{"formula": "SiO2", "sg": "I4_1/amd", "case": "-0.8% uniaxial strain along [100]", "xc": "non-SCC DFTB (tight binding)", "energy relative to the unstrained cell [meV/atom]": 0.872, "uniaxial stress, positive in tension [GPa]": -4.283}